Relaxed structures from a DFT study of interstitial N at the Lomer edge dislocation in Ge (Fd-3m)

They can include metastable forms and reference structures, such as a clean host or a free molecule. Learned potentials proposed many of the starting structures, and made any amorphous part.

The defect in the dipole's cell (Ge560N, charge -1), relaxed in r2SCAN:
561
Lattice="19.962 -20.1924 -2.0262 19.9653 20.1924 1.9898 0 0 16.0607" pbc="T T T"
Ge 20.089 -18.007 -0.013
Ge 22.179 -16.573 -0.014
Ge 18.222 -16.501 0.007
Ge 20.495 -12.264 -0.016
Ge 24.501 -12.27 -0.023
Ge 16.585 -12.214 -0.014
Ge 12.657 -12.09 -0.013
Ge 10.644 -10.765 -0.011
Ge 14.66 -10.767 -0.014
Ge 18.557 -10.795 -0.015
Ge 22.5 -10.816 -0.021
Ge 26.566 -10.85 -0.025
Ge 8.644 -6.772 -0.008
Ge 12.639 -6.772 -0.012
Ge 16.515 -6.61 -0.014
Ge 20.388 -6.493 -0.02
Ge 24.418 -6.453 -0.024
Ge 28.536 -6.326 -0.027
Ge 32.648 -6.3 -0.03
Ge 10.642 -5.475 -0.01
Ge 6.781 -5.263 -0.008
Ge 14.504 -5.266 -0.012
Ge 18.349 -5.057 -0.017
Ge 22.326 -5.034 -0.02
Ge 26.387 -4.959 -0.025
Ge 34.797 -4.93 -0.032
Ge 30.569 -4.802 -0.028
Ge 9.414 -1.312 -0.01
Ge 11.901 -1.316 -0.011
Ge 5.678 -0.82 -0.004
Ge 15.653 -0.82 -0.016
Ge 33.031 -0.771 -0.026
Ge 1.702 -0.739 -0.002
Ge 19.683 -0.744 -0.018
Ge 23.722 -0.692 -0.021
Ge 27.837 -0.56 -0.025
Ge 37.701 -0.624 -0.038
N 34.789 -0.478 0.019
Ge 37.129 -2.056 1.926
Ge 19.684 -19.431 1.981
Ge 18.386 -15.104 2.009
Ge 22.348 -15.145 1.994
Ge 20.413 -13.677 2.001
Ge 24.432 -13.732 1.988
Ge 16.516 -13.589 1.991
Ge 10.642 -9.428 1.997
Ge 14.659 -9.426 1.994
Ge 18.556 -9.4 1.992
Ge 22.497 -9.366 1.987
Ge 26.563 -9.349 1.984
Ge 30.605 -9.334 1.98
Ge 8.63 -8.103 1.999
Ge 12.654 -8.103 1.996
Ge 16.583 -7.981 1.994
Ge 20.483 -7.919 1.989
Ge 24.496 -7.918 1.985
Ge 28.569 -7.837 1.984
Ge 10.645 -4.173 1.998
Ge 6.871 -3.902 2
Ge 14.421 -3.905 1.997
Ge 18.168 -3.639 1.99
Ge 22.146 -3.599 1.987
Ge 26.253 -3.497 1.984
Ge 34.907 -3.44 1.956
Ge 30.53 -3.329 2.029
Ge 8.874 -2.597 1.997
Ge 12.419 -2.602 1.999
Ge 5.196 -2.215 2.001
Ge 16.095 -2.218 1.992
Ge 20.043 -2.154 1.99
Ge 24.06 -2.113 1.987
Ge 32.791 -2.074 2.02
Ge 28.223 -1.984 1.991
Ge 8.287 1.975 2.003
Ge 13.018 1.973 1.994
Ge 4.126 2.121 2.008
Ge 17.186 2.116 1.99
Ge 21.206 2.159 1.987
Ge 25.16 2.22 1.983
Ge 36.15 2.281 1.999
Ge 28.827 2.621 1.989
Ge 32.399 2.565 1.965
Ge 10.65 3.243 1.999
Ge 6.317 3.501 2.003
Ge 14.987 3.498 1.994
Ge 19.1 3.605 1.99
Ge 23.085 3.642 1.986
Ge 26.825 3.918 1.988
Ge 34.399 3.89 1.972
Ge 30.633 4.158 1.975
Ge 8.622 7.829 1.999
Ge 12.672 7.832 1.996
Ge 16.752 7.927 1.993
Ge 20.763 7.927 1.988
Ge 24.664 7.987 1.984
Ge 28.598 8.101 1.98
Ge 10.644 9.338 1.998
Ge 14.682 9.352 1.995
Ge 18.752 9.379 1.991
Ge 22.692 9.407 1.985
Ge 26.593 9.426 1.982
Ge 24.732 13.589 1.983
Ge 20.85 13.715 1.989
Ge 16.815 13.765 1.993
Ge 22.896 15.142 1.986
Ge 18.912 15.178 1.99
Ge 20.044 -18.033 3.994
Ge 22.15 -16.588 3.993
Ge 18.164 -16.55 3.994
Ge 20.496 -12.259 4.006
Ge 24.501 -12.269 3.995
Ge 16.582 -12.215 3.998
Ge 12.655 -12.088 4.003
Ge 10.642 -10.764 4.005
Ge 14.659 -10.766 4.002
Ge 18.555 -10.795 3.999
Ge 22.502 -10.812 3.999
Ge 26.566 -10.849 3.993
Ge 8.645 -6.772 4.007
Ge 12.639 -6.772 4.003
Ge 16.515 -6.609 4.001
Ge 20.387 -6.492 3.996
Ge 24.419 -6.451 3.993
Ge 28.528 -6.341 4.009
Ge 32.656 -6.305 3.987
Ge 10.642 -5.475 4.005
Ge 6.781 -5.264 4.007
Ge 14.504 -5.266 4.004
Ge 18.349 -5.057 3.998
Ge 22.327 -5.034 3.995
Ge 26.388 -4.96 3.993
Ge 34.808 -4.928 3.958
Ge 30.561 -4.832 4.018
Ge 9.399 -1.31 4.005
Ge 11.891 -1.311 4.004
Ge 5.637 -0.819 4.01
Ge 15.652 -0.82 3.999
Ge 1.603 -0.739 4.008
Ge 19.683 -0.745 3.997
Ge 23.724 -0.692 3.994
Ge 37.49 -0.685 3.962
Ge 27.827 -0.555 3.992
Ge 33.358 -0.577 3.952
Ge 7.867 0.557 4.008
Ge 13.424 0.557 4.002
Ge 3.763 0.699 4.011
Ge 17.527 0.697 3.998
Ge 21.567 0.75 3.995
Ge 25.601 0.823 3.993
Ge 35.609 0.825 3.956
Ge 29.36 1.314 3.984
Ge 31.851 1.308 3.987
Ge 10.65 4.779 4.006
Ge 6.443 4.963 4.011
Ge 14.856 4.961 4.002
Ge 18.919 5.04 3.997
Ge 22.899 5.062 3.993
Ge 26.74 5.276 3.994
Ge 34.465 5.258 3.977
Ge 30.616 5.468 3.981
Ge 8.597 6.312 4.008
Ge 12.698 6.313 4.005
Ge 16.827 6.459 4
Ge 20.86 6.498 3.996
Ge 24.73 6.619 3.994
Ge 28.617 6.768 3.986
Ge 32.608 6.775 3.986
Ge 18.749 10.835 3.998
Ge 22.69 10.803 3.992
Ge 26.591 10.767 3.99
Ge 14.682 10.858 4.002
Ge 24.666 12.216 3.99
Ge 16.747 12.289 3.997
Ge 20.761 12.283 3.994
Ge 12.664 12.371 4.004
Ge 19.072 16.622 3.994
Ge 23.08 16.559 3.996
Ge 21.206 18.05 3.987
Ge 19.677 -19.44 6.004
Ge 22.331 -15.157 6.001
Ge 18.348 -15.137 6.005
Ge 20.389 -13.7 6.003
Ge 24.42 -13.741 5.998
Ge 16.514 -13.583 6.009
Ge 10.641 -9.427 6.013
Ge 14.659 -9.425 6.009
Ge 18.553 -9.4 6.007
Ge 22.5 -9.36 6.002
Ge 26.56 -9.354 6.005
Ge 30.607 -9.336 5.996
Ge 8.629 -8.103 6.015
Ge 12.654 -8.104 6.011
Ge 16.583 -7.979 6.009
Ge 20.482 -7.92 6.004
Ge 24.499 -7.916 6.001
Ge 28.567 -7.848 6.008
Ge 10.643 -4.173 6.013
Ge 6.868 -3.902 6.014
Ge 14.418 -3.903 6.011
Ge 18.169 -3.639 6.005
Ge 22.15 -3.599 6.002
Ge 26.265 -3.494 5.999
Ge 34.946 -3.493 5.984
Ge 30.603 -3.251 5.993
Ge 8.871 -2.598 6.013
Ge 12.415 -2.6 6.012
Ge 5.189 -2.217 6.017
Ge 16.095 -2.217 6.007
Ge 20.045 -2.153 6.005
Ge 24.066 -2.111 6.002
Ge 37.141 -2.1 5.976
Ge 28.237 -1.973 5.999
Ge 32.978 -1.966 5.982
Ge 8.275 1.973 6.016
Ge 13.016 1.973 6.009
Ge 4.104 2.115 6.02
Ge 17.185 2.115 6.005
Ge 21.205 2.159 6.002
Ge 25.155 2.221 6
Ge 36.051 2.212 5.975
Ge 28.834 2.601 5.993
Ge 32.38 2.597 5.993
Ge 10.645 3.241 6.013
Ge 6.303 3.497 6.016
Ge 14.986 3.498 6.009
Ge 19.1 3.605 6.005
Ge 23.082 3.645 6.002
Ge 26.832 3.907 5.996
Ge 34.382 3.905 5.99
Ge 30.609 4.173 5.993
Ge 8.621 7.829 6.016
Ge 12.673 7.832 6.012
Ge 16.752 7.927 6.008
Ge 20.763 7.928 6.002
Ge 24.662 7.988 6.001
Ge 28.598 8.101 5.994
Ge 10.644 9.337 6.014
Ge 14.683 9.352 6.009
Ge 18.752 9.38 6.005
Ge 22.691 9.409 6.001
Ge 26.593 9.426 5.997
Ge 24.734 13.586 5.999
Ge 20.852 13.712 6.002
Ge 16.816 13.758 6.004
Ge 22.897 15.138 6
Ge 18.913 15.173 5.995
Ge 20.044 -18.034 8.013
Ge 18.164 -16.55 8.016
Ge 22.15 -16.588 8.009
Ge 20.493 -12.262 8.003
Ge 24.496 -12.275 8.003
Ge 16.581 -12.216 8.019
Ge 12.655 -12.089 8.017
Ge 26.56 -10.86 8.003
Ge 10.642 -10.764 8.02
Ge 14.659 -10.766 8.016
Ge 18.554 -10.795 8.014
Ge 22.5 -10.816 8.003
Ge 8.644 -6.772 8.022
Ge 12.639 -6.772 8.018
Ge 16.515 -6.608 8.017
Ge 20.39 -6.491 8.011
Ge 24.424 -6.45 8.008
Ge 28.551 -6.315 8.004
Ge 32.658 -6.306 8.001
Ge 10.642 -5.474 8.02
Ge 6.781 -5.263 8.022
Ge 14.504 -5.265 8.018
Ge 18.351 -5.057 8.013
Ge 22.33 -5.033 8.01
Ge 26.396 -4.957 8.006
Ge 34.814 -4.948 7.998
Ge 30.601 -4.78 8.003
Ge 9.397 -1.31 8.021
Ge 11.889 -1.31 8.02
Ge 5.633 -0.82 8.026
Ge 15.651 -0.82 8.014
Ge 1.599 -0.744 8.027
Ge 19.683 -0.745 8.013
Ge 23.724 -0.692 8.01
Ge 37.485 -0.691 7.994
Ge 27.829 -0.556 8.006
Ge 33.382 -0.559 7.998
Ge 7.863 0.556 8.024
Ge 13.423 0.557 8.017
Ge 3.757 0.697 8.027
Ge 17.527 0.697 8.013
Ge 21.567 0.75 8.01
Ge 25.601 0.823 8.008
Ge 35.612 0.829 7.996
Ge 29.361 1.314 8.002
Ge 31.854 1.312 8.002
Ge 10.647 4.778 8.02
Ge 6.435 4.959 8.024
Ge 14.856 4.961 8.017
Ge 18.919 5.04 8.012
Ge 22.897 5.063 8.009
Ge 26.745 5.268 8.004
Ge 34.469 5.264 8
Ge 30.608 5.474 8.002
Ge 8.593 6.308 8.021
Ge 12.697 6.311 8.019
Ge 16.827 6.459 8.015
Ge 20.858 6.5 8.011
Ge 24.734 6.614 8.006
Ge 28.611 6.773 8.004
Ge 32.605 6.773 8
Ge 18.75 10.833 8.013
Ge 22.689 10.804 8.008
Ge 26.592 10.766 8.006
Ge 14.684 10.854 8.018
Ge 24.667 12.214 8.006
Ge 16.748 12.286 8.011
Ge 20.76 12.283 8.009
Ge 12.669 12.368 8.019
Ge 19.093 16.6 8.008
Ge 23.079 16.557 8.008
Ge 21.201 18.044 8.006
Ge 19.684 -19.431 10.027
Ge 18.382 -15.108 10.005
Ge 22.345 -15.147 10.011
Ge 20.41 -13.68 10.007
Ge 24.43 -13.735 10.01
Ge 16.516 -13.59 10.026
Ge 10.643 -9.428 10.028
Ge 14.659 -9.426 10.024
Ge 18.556 -9.4 10.021
Ge 22.496 -9.367 10.013
Ge 26.558 -9.357 10.004
Ge 30.606 -9.337 10.008
Ge 8.63 -8.104 10.029
Ge 12.654 -8.104 10.026
Ge 16.583 -7.981 10.023
Ge 20.483 -7.92 10.018
Ge 24.496 -7.92 10.012
Ge 28.565 -7.849 10
Ge 10.643 -4.173 10.028
Ge 6.868 -3.901 10.03
Ge 14.418 -3.903 10.026
Ge 18.169 -3.639 10.02
Ge 22.15 -3.599 10.017
Ge 26.265 -3.494 10.013
Ge 34.947 -3.492 10.012
Ge 30.603 -3.251 10.012
Ge 8.871 -2.598 10.028
Ge 12.416 -2.599 10.027
Ge 5.189 -2.217 10.034
Ge 16.095 -2.217 10.022
Ge 20.045 -2.153 10.02
Ge 24.065 -2.111 10.017
Ge 37.142 -2.1 10.011
Ge 28.237 -1.973 10.013
Ge 32.977 -1.967 10.014
Ge 8.275 1.973 10.031
Ge 13.016 1.973 10.024
Ge 4.104 2.115 10.035
Ge 17.185 2.116 10.021
Ge 21.205 2.159 10.018
Ge 25.155 2.221 10.015
Ge 36.051 2.212 10.017
Ge 28.834 2.601 10.011
Ge 32.38 2.597 10.01
Ge 10.645 3.241 10.027
Ge 6.303 3.497 10.031
Ge 14.986 3.498 10.025
Ge 19.099 3.605 10.021
Ge 23.081 3.645 10.017
Ge 26.832 3.907 10.011
Ge 34.381 3.905 10.01
Ge 30.609 4.174 10.011
Ge 8.621 7.826 10.028
Ge 12.673 7.829 10.026
Ge 16.753 7.926 10.023
Ge 20.763 7.928 10.019
Ge 24.662 7.988 10.012
Ge 28.597 8.101 10.014
Ge 10.645 9.334 10.027
Ge 14.684 9.349 10.025
Ge 18.751 9.38 10.022
Ge 22.691 9.408 10.014
Ge 26.593 9.425 10.014
Ge 24.734 13.587 10.013
Ge 16.825 13.748 10.024
Ge 20.854 13.709 10.019
Ge 22.896 15.139 10.017
Ge 18.915 15.171 10.02
Ge 20.088 -18.007 12.021
Ge 22.178 -16.573 12.017
Ge 18.217 -16.506 12.007
Ge 20.494 -12.264 12.024
Ge 24.501 -12.271 12.02
Ge 16.585 -12.215 12.031
Ge 12.656 -12.09 12.034
Ge 26.565 -10.851 12.018
Ge 10.644 -10.765 12.036
Ge 14.66 -10.767 12.032
Ge 18.557 -10.795 12.029
Ge 22.5 -10.816 12.022
Ge 8.645 -6.773 12.037
Ge 12.639 -6.773 12.033
Ge 16.516 -6.61 12.031
Ge 20.388 -6.493 12.025
Ge 24.418 -6.454 12.02
Ge 28.528 -6.342 11.999
Ge 32.655 -6.305 12.014
Ge 10.642 -5.475 12.035
Ge 6.781 -5.264 12.037
Ge 14.505 -5.267 12.032
Ge 18.35 -5.058 12.028
Ge 22.327 -5.035 12.025
Ge 26.388 -4.961 12.018
Ge 34.808 -4.929 12.038
Ge 30.562 -4.831 11.988
Ge 9.399 -1.31 12.036
Ge 11.891 -1.311 12.035
Ge 5.637 -0.819 12.042
Ge 15.652 -0.82 12.03
Ge 1.603 -0.739 12.047
Ge 19.683 -0.744 12.028
Ge 23.723 -0.692 12.025
Ge 37.49 -0.686 12.025
Ge 27.827 -0.555 12.019
Ge 33.358 -0.576 12.042
Ge 7.867 0.557 12.039
Ge 13.424 0.557 12.032
Ge 3.763 0.699 12.044
Ge 17.527 0.697 12.028
Ge 21.567 0.75 12.025
Ge 25.6 0.823 12.023
Ge 35.609 0.824 12.034
Ge 29.359 1.315 12.02
Ge 31.851 1.309 12.016
Ge 10.65 4.779 12.035
Ge 6.442 4.961 12.037
Ge 14.857 4.961 12.032
Ge 18.919 5.04 12.028
Ge 22.898 5.062 12.025
Ge 26.74 5.276 12.015
Ge 34.465 5.258 12.023
Ge 30.615 5.469 12.023
Ge 8.597 6.309 12.036
Ge 12.698 6.311 12.034
Ge 16.828 6.459 12.031
Ge 20.859 6.499 12.027
Ge 24.73 6.619 12.019
Ge 28.616 6.768 12.022
Ge 32.608 6.774 12.015
Ge 18.75 10.833 12.031
Ge 22.69 10.802 12.023
Ge 26.591 10.767 12.021
Ge 14.684 10.854 12.032
Ge 24.667 12.215 12.021
Ge 16.748 12.286 12.036
Ge 20.761 12.282 12.027
Ge 12.668 12.367 12.035
Ge 19.094 16.6 12.032
Ge 23.079 16.557 12.026
Ge 21.202 18.044 12.029
Ge 19.831 -19.411 14.033
Ge 18.377 -15.115 14.036
Ge 22.347 -15.148 14.032
Ge 20.407 -13.687 14.033
Ge 24.431 -13.734 14.029
Ge 16.521 -13.585 14.039
Ge 10.642 -9.427 14.043
Ge 14.659 -9.427 14.039
Ge 18.556 -9.401 14.037
Ge 22.497 -9.366 14.031
Ge 26.562 -9.35 14.026
Ge 30.605 -9.335 14.024
Ge 8.629 -8.103 14.045
Ge 12.655 -8.104 14.041
Ge 16.584 -7.981 14.039
Ge 20.483 -7.92 14.034
Ge 24.496 -7.919 14.029
Ge 28.569 -7.838 14.023
Ge 10.645 -4.173 14.043
Ge 6.871 -3.902 14.044
Ge 14.421 -3.906 14.04
Ge 18.168 -3.64 14.035
Ge 22.146 -3.599 14.032
Ge 26.253 -3.496 14.027
Ge 34.909 -3.442 14.04
Ge 30.534 -3.326 13.977
Ge 8.874 -2.597 14.044
Ge 12.419 -2.603 14.04
Ge 16.095 -2.218 14.037
Ge 20.043 -2.154 14.035
Ge 24.06 -2.112 14.032
Ge 32.799 -2.068 13.98
Ge 28.223 -1.984 14.02
Ge 8.287 1.975 14.045
Ge 13.018 1.973 14.04
Ge 4.126 2.121 14.047
Ge 17.186 2.116 14.036
Ge 21.206 2.159 14.033
Ge 25.159 2.22 14.032
Ge 36.142 2.273 13.997
Ge 28.827 2.621 14.015
Ge 32.397 2.566 14.039
Ge 10.65 3.242 14.042
Ge 6.316 3.5 14.044
Ge 14.988 3.498 14.04
Ge 19.1 3.605 14.036
Ge 23.084 3.643 14.033
Ge 26.825 3.918 14.021
Ge 34.398 3.89 14.029
Ge 30.632 4.159 14.028
Ge 8.621 7.828 14.044
Ge 12.673 7.831 14.042
Ge 16.753 7.927 14.039
Ge 20.763 7.928 14.034
Ge 24.664 7.987 14.029
Ge 28.598 8.101 14.028
Ge 10.644 9.336 14.043
Ge 14.683 9.352 14.042
Ge 18.752 9.38 14.038
Ge 22.692 9.407 14.031
Ge 26.593 9.426 14.029
Ge 24.734 13.587 14.029
Ge 20.853 13.711 14.036
Ge 16.817 13.758 14.043
Ge 22.897 15.138 14.033
Ge 18.913 15.173 14.044
Ge 5.196 -2.215 14.051
Ge 37.132 -2.059 14.06
Ge 13.426 0.556 16.047
Ge 17.528 0.697 16.043
Ge 21.567 0.75 16.04
Ge 25.605 0.815 16.038
Ge 35.901 0.917 16.033
Ge 29.32 1.35 16.032
Ge 31.787 1.284 16.032
Ge 14.857 4.961 16.047
Ge 18.92 5.04 16.043
Ge 22.899 5.062 16.04
Ge 26.744 5.272 16.035
Ge 34.475 5.261 16.03
Ge 30.616 5.467 16.033
Ge 12.698 6.312 16.05
Ge 16.828 6.459 16.046
Ge 20.86 6.498 16.042
Ge 24.734 6.616 16.037
Ge 28.617 6.767 16.034
Ge 32.611 6.77 16.031
Ge 18.749 10.835 16.046
Ge 22.69 10.803 16.039
Ge 26.591 10.767 16.036
Ge 14.682 10.858 16.049
Ge 24.666 12.216 16.037
Ge 16.747 12.289 16.05
Ge 20.761 12.283 16.043
Ge 12.664 12.371 16.05
Ge 19.074 16.62 16.047
Ge 23.081 16.559 16.039
Ge 21.206 18.05 16.048
Ge 7.892 0.559 16.054
Ge 3.822 0.702 16.058
Ge 10.65 4.778 16.051
Ge 6.443 4.961 16.054
Ge 8.598 6.311 16.052
